* zinc monoxide, Cr substituting for Zn (Cr_Zn), charge +1, spin 3/2, about Cs symmetry, nucleus: Zn with 4 O at 1.96 to 2.04 Å, 3.28 Å from the atom with the most spin, mean of 3 alike: PBEsol on HSE06 geometries (remark: the isotropic part lacks core polarization) isotropic part of the zinc-67 hyperfine coupling 5.07 MHz, axial component (A∥ − A_iso)/2 of the ⁶⁷Zn hyperfine tensor 0.18 MHz
* reaction Ni(CH2CHCH2)(Cp)* → Ni(cyclo[CCHCHCHCH])(CH2CHCH2)* + H* on Al/Ni-terminated NiAl(110) precovered with 3.0 (Cp) per nm², in-plane cell area 1.64 nm²: rev-vdW-DF2 (remark: this method missed its lab check on clean surfaces' barriers) intrinsic activation energy of the surface step, from the adsorbed reactant 1.68 eV, E_TS − E(gas-phase reactant) 1.13 eV
* α-cristobalite SiO2(101) with 4.9 single silanols per nm², band of the torsion of OH bonded to Si (one mode per cell) at the reacting site after the step O-SiMe3* + SiH(NMe2)3 → O-SiH(NMe2)2* + SiMe3(NMe2) (earlier: SiMe3(NMe2) binds at O-H and loses NMe2 as HNMe2), 1.6 nm² cell: r²SCAN+rVV10 (remark: the product may have lower forms) participation of the named motion in the band 48 %
* zinc telluride, H substituting for Te (H_Te), 1×10²⁰ cm⁻³ defects in the +1 charge state, H displaced on relaxation into an interstitial–vacancy-like pair, without phonon–carrier scattering: HSE06 (partly with r²SCAN force constants) + T-matrix and Boltzmann transport (remark: the same calculation in r2SCAN missed its lab check on dopants that give free carriers; the defect's scattering is probably a little low) average rate of phonon scattering by defects at 0.5 THz 0.75 ns⁻¹, average rate of phonon scattering by defects at 1 THz 23 ns⁻¹, average rate of phonon scattering by defects at 1.5 THz 80 ns⁻¹, average rate of phonon scattering by defects at 2 THz 84 ns⁻¹
* a-InGaZnO (In:Ga:Zn = 2:1:1), O atom (bonded to 2 In, 1 Ga and 1 Zn; 2.72 Å from the defect) at an O vacancy with one H 2.6 Å away (charge -1; as H on metal; the missing O was bonded to 2 In and 2 Zn; the metals nearest to the vacant site are Zn at 1.6 Å, In at 1.9 Å, In at 2.1 Å, Zn at 2.5 Å and Zn at 3.5 Å): r²SCAN (remark: such values missed their lab check; a learned potential made the glass; metals trap two of the electrons, and in HSE06 such forms are almost never as stable as charge +1) electric quadrupole coupling constant C_Q of the O-17 nucleus -3.03 MHz, asymmetry parameter η of the electric field gradient tensor 0.63
* Si₀.₅Ge₀.₅(100)-(2×1) with one Cl per dimer atom, etch step (*Ge)2(*GeCl)SiCl + Cl(g) → (*Ge)(*GeCl)SiCl2 + *Ge• (Cl• breaking the Si-Ge back bond, from the Si side), initial bond lengths at one Si site: Si–Cl 2.04 Å, Si–Ge 2.38, 2.39, 2.46 Å, cell area 1.22 nm²: HSE06-D3(BJ)//r²SCAN+rVV10 (remark: this method missed its lab check on barriers; a structure isn't fully relaxed; its electronic state is in doubt; one random arrangement of the alloy; semilocal DFT tends to lower or remove radicals' barriers; the saddle may be that of another motion) E_a,rev 1.31 eV
* aluminium nitride, defect pair of Hf substituting for Al and Zr substituting for Al (Hf_Al–Zr_Al), charge 0, spin 1, about Cs symmetry, nucleus: Zr with 5 N at 2.09 to 2.79 Å, part of the defect and with the most spin: DD-PBE0 on HSE06 geometries (remark: not checked against measurements; the ground state is unsure) ⁹¹Zr quadrupole coupling constant C_Q -24.6 MHz
* magnesium monoxide, defect pair of Li substituting for Mg and Ti substituting for Mg (Li_Mg–Ti_Mg), charge 0, spin 1/2, about Cs symmetry, nucleus: Li with 6 O at 2.08 to 2.24 Å, part of the defect, 3.0 Å from the atom with the most spin: r²SCAN on HSE06 geometries ⁷Li isotropic hyperfine coupling constant -0.15 MHz, axial component b of the ⁷Li hyperfine tensor (A∥ = A_iso + 2b) 1.08 MHz, ⁷Li quadrupole coupling constant (QCC) -0.02 MHz, N↑ − N↓ in the atom's Voronoi cell 0.000 electrons
* [Co(C₂O₄)(OH)(H₂O)₃] in aqueous solution, octahedral, singlet, ligand bound by 2 carboxyl O; ligand, in any protonation state: oxalate: B3LYP-D4/C-PCM with no outer waters shortest Co–O bond distance to the ligand's carboxyl O 1.879 Å, Co–O(ligand carboxyl) bond length (max.) 1.884 Å, Co–O(hydroxo) bond length 1.844 Å, shortest Co–O(aqua) bond length 1.961 Å, longest Co–OH2 bond length 1.997 Å
* a shorted capacitor of polar (Pca21) ZrO2 (001) between W(110) electrodes, 8 cation planes thick, bcc W strained to fit the film, abrupt single-domain model, polarization counted from cubic fluorite, with 1/2 O removed and 1/2 N added for each outermost cation at its top interface, polarized away from the top interface, planes counted from the interface that the polarization points away from: r²SCAN+rVV10 (remark: not checked against measurements) out-of-plane polar off-centering of cations relative to anions in cation plane 2 0.29 Å, out-of-plane polar off-centering of cations relative to anions in cation plane 3 0.31 Å, out-of-plane polar off-centering of cations relative to anions in cation plane 4 0.31 Å, out-of-plane polar off-centering of cations relative to anions in cation plane 5 0.31 Å, out-of-plane polar off-centering of cations relative to anions in cation plane 6 0.32 Å, out-of-plane polar off-centering of cations relative to anions in cation plane 7 0.32 Å
* orthorhombic Hf0.5Zr0.5O2 between TiN(111) electrodes, O atom (bonded to 2 Hf at 2.03 to 2.05 Å and 1 Zr at 2.23 Å; 2.8 Å from the defect's centre; 4.2 Å into the orthorhombic Hf0.5Zr0.5O2 from the electrode's outer plane that the polarization points towards) at Al on Zr's site (2.8 Å into the orthorhombic Hf0.5Zr0.5O2 from the electrode's outer plane that the polarization points towards) in a stack: LAK ΔSCF on r²SCAN geometries (remark: atoms' shifts narrowly missed their lab check; one small model of the interface; the stack's own moments are left out; the oxide's binding energies are probably too high) Fermi-level-referenced O 1s binding energy (calibrated with one measured line) 531.13 eV
* atomic hydrogen adsorbed on iridium (111) with nitrogen preadsorbed at 3.7 atoms/nm², in-plane cell area 1.61 nm²: rev-vdW-DF2 nearest surface Ir distance from adsorbate H 1.60 Å